Calculated properties

ωB97M-V/SMD//B3LYP-D4 with 12 explicit outer waters gives the ligand-exchange equilibrium [Ga(H2O)6]³⁺ + SO3²⁻ ⇄ [Ga(SO3)(H2O)5]⁺ + H2O in aqueous medium (ligand, in any protonation state: sulfite) (remark: this method missed its lab check; the method's mean absolute error on like measurements is 1.8 log units) a log10 K_assoc at T = 25 °C of 9.3 and a standard Gibbs free energy change for the reaction at 25 °C of -53.3 kJ mol⁻¹.
scalar-relativistic PBE0 gives the C + Ru system (two neutral atoms in free space) (lowest-energy electronic solution found, classical scattering integral over the repulsive part of the pair potential, energy as E_CM) (remark: not checked against measurements) a transport cross section at 100 eV of 2.29 Å², a transport cross section at 300 eV of 1.43 Å², a transport cross section at 1000 eV of 0.686 Å² and a transport cross section at 3000 eV of 0.302 Å².
PBE0-D3(BJ)//ωB97X-D3(BJ) predicts that the reactant complex (RC) of the silylation AlH(CH3)2(g) + SiH2Cl2(g) → AlH(SiHCl2)(CH3)(g) + CH4(g) (multiplicity: singlet) (remark: not checked against measurements) has a relative enthalpy at 298 K (vs. separated reactants) of -36.4 kJ mol⁻¹.
RPBE//rev-vdW-DF2 predicts that the loss of one H atom from adsorbed CH3CH(C)NCHC to the Ni(111) surface, leaving CH3C(C)NCHC* and H* (remark: not checked against measurements) has a reaction energy at infinite separation of the adsorbed species of -0.44 eV.
transition-state theory on HSE06-D3(BJ)//r2SCAN+rVV10 gives the etch step (*Si)SiF3 + HF(g) + H2O(g) → *SiH + H2O(g) + SiF4(g) (HF breaking the last Si-Si back bond, with H2O as the proton's relay; once the site has reacted with 2 HF) on Si0.5Ge0.5(100)-(2×1), with one H on each dimer atom (at a site where one Si atom starts bonded to F at 1.58, F at 1.59, F at 1.59, Si at 2.33 Å, 1.22 nm² cell) (remark: r2SCAN+rVV10 missed its lab check on barriers; one random arrangement of the alloy) a base-10 logarithm of the forward rate constant in s⁻¹ at 25 °C, with the adsorbed state as the initial state of -10.9, a base-10 logarithm of the forward rate constant in s⁻¹ at 250 °C, with the adsorbed state as the initial state of -2.0 and a base-10 logarithm of the forward rate constant in s⁻¹ at 600 °C, with the adsorbed state as the initial state of 2.7.
ωB97M-V without VV10//ωB97X-D3(BJ) predicts that gaseous SnMe2(NH2) (name: amidodimethyltin) (remark: not checked against measurements) has a mean electronic polarisability at zero frequency of 12.5 Å^3.
r2SCAN-D4/SMD//B3LYP-D4 gives the aqueous-phase reaction between HF and Ti(OH)3(OTiF3) forming TiF4 and Ti(OH)4 (un-ionized molecules at 1 M in pure water, without explicit solvation) (remark: checked against only a few measurements; the continuum hydrates HF too weakly) a Gibbs free energy of reaction at 25 °C of -14.8 kJ mol⁻¹.
HSE06+D3(BJ)//r2SCAN+rVV10 gives a 2-atom Ti cluster on α-cristobalite SiO2(101) with 4.9 single silanols per nm² (lowest form found, unreacted with the surface) (remark: the same calculation in r2SCAN+rVV10 missed its lab check; may include a change of the surface itself; an atom lies within the surface; rests on an intact structure that is metastable against reacting with the surface; the flat form isn't level) a binding energy per atom relative to isolated adatoms (positive = bound) of 1.12 eV, a reaction energy for cluster(N) → cluster(N−1) + isolated adatom, all adsorbed of 2.23 eV and an average binding energy per atom of the supported cluster, free-atom reference (positive = bound) of 2.12 eV.
scalar-relativistic Hartree-Fock predicts that the In + Ta system (two neutral atoms in free space) (state: lowest found, energy reference: free atoms) (remark: not checked against measurements; lacks spin-orbit coupling, which matters here) has an interaction energy at a separation of 1.1 Å of 176.5 eV, an interaction energy at a separation of 1.2 Å of 117.3 eV, an interaction energy at a separation of 1.3 Å of 78.85 eV, an interaction energy at a separation of 1.4 Å of 53.56 eV, an interaction energy at a separation of 1.5 Å of 36.72 eV and an interaction energy at a separation of 1.6 Å of 25.40 eV.
r2SCAN-D4//ωB97X-D3(BJ) predicts that dissociative electron attachment to gas-phase W(CO)5 producing W(CO)4⁻ and CO (remark: not checked against measurements) has a thermochemical reaction threshold ΔE(0 K) of -0.08 eV.
scalar-relativistic ωB97M-V predicts that an isolated pair of neutral He and As atoms (lowest electronic state found, head-on collision, by centre-of-mass energy) (remark: not checked against measurements) has a r_min at 1000 eV of 0.2316 Å and a r_min at 3000 eV of 0.1319 Å.
rev-vdW-DF2 predicts that the reaction Rh(acac)(CO)2* → Rh(acac)(CO)* + CO* on Rh(111) precovered with 5.1 H per nm² (1.57 nm² cell, acac: acetylacetonate) has a length of the breaking Rh-C bond in the transition state of 2.66 Å, an abs(ν_imag) at the TS, rigid slab of 231 cm-1, a net adsorbate charge at the transition state from Bader analysis of -0.25 e and a ZPE correction to the forward barrier of -0.03 eV.